## tetragonal (P42/nmc) HfO2 with uncompensated vacancies on 1.56% of the O sites, clamped to the polar phase's (111) plane at +2% biaxial strain, in its own lowest orientation, Hf32O63 cell
r2SCAN+rVV10 results
remark: not checked against measurements; the tetragonal cell is distorted, and is tetragonal only on average
mean optical dielectric constant: 4.84

## the reaction N2H4* → 2 NH2* on Ir(111)
rev-vdW-DF2 results
remark: this method missed its lab check
Ea from the adsorbed reactant: 0.23 eV
saddle-point energy with respect to the gaseous reactant: -1.50 eV

## gas-phase dissociative electron attachment e⁻ + SeMe(SiH3) → Se(SiH3) + CH3⁻
r2SCAN-D4//ωB97X-D3(BJ) results
remark: not checked against measurements
thermochemical threshold at 0 K: 2.58 eV

## a-InGaZnO4 at a low density of 5.24 g/cm³, O atom (bonded to 1 In, 1 Ga and 1 Zn; 3.10 Å from the defect) at interstitial H (charge +1; as a hydroxyl; nearest metals In at 2.6 Å, In at 2.7 Å, In at 2.7 Å, Zn at 2.7 Å and Zn at 3.6 Å)
r2SCAN results
remark: not checked against measurements; a learned potential made the glass; without the cell's charged background, about 0.2 eV higher per unit of positive charge; with the core hole its sign may differ
initial-state ΔBE(O 1s) vs. the O mean in the defect-free film: 0.61 eV
O 1s binding energy shift in the initial-state approximation, relative to the same atom without the defect: 0.16 eV